DFT results

hexagonal Ca₂IrGa₃ (space group P6₃/mmc); r²SCAN; Ir quadrupolar coupling constant C_Q (absolute value) 132 MHz; max. NQR freq. (Ir) 66.2 MHz
cubic Cs₂LiMoBr₆ (space group Fm-3m); r2SCAN with spin–orbit coupling; orbital moment of Mo for c-axis magnetisation -0.020 Bohr magnetons; orbital moment of Mo for a-axis magnetisation -0.019 Bohr magnetons
HfRhIrGa (space group I-4m2), 193Ir Mössbauer spectrum; r²SCAN; Ir isomer shift relative to Ir metal 0.24 mm/s; ΔE_Q(Ir) 1.52 mm/s; iridium electric field gradient (V_zz) 9.86 ×10²¹ V/m²; (V_xx − V_yy)/V_zz at the Ir site 0.00
tetragonal Cu₂FeO₄ (space group I4₁/amd); HSE06; maximum absolute local magnetic moment on Fe (atomic-sphere integration) 3.95 Bohr magnetons; maximum absolute local magnetic moment on Cu (atomic-sphere integration) 0.69 Bohr magnetons; maximum absolute local magnetic moment on O (atomic-sphere integration) 0.10 Bohr magnetons
η-carbide W₆Ni₆C; r²SCAN; ħω of the lowest plasmon 21.87 eV
triclinic ZnIn₂Te₂Se₂ (space group P1); r2SCAN+rVV10 and r2SCAN; effective mass of the hole polaron 0.38 m₀
hexagonal KCr₃S₃ (space group P6₃/m); r2SCAN shifted to the HSE06 gap; direct optical absorption coefficient α at λ = 589 nm 7.6 per μm
Nb2Ni9Au (space group P4/mmm); r²SCAN; Au quadrupolar coupling constant C_Q (absolute value) 20.3 MHz; max. NQR freq. (Au) 10.1 MHz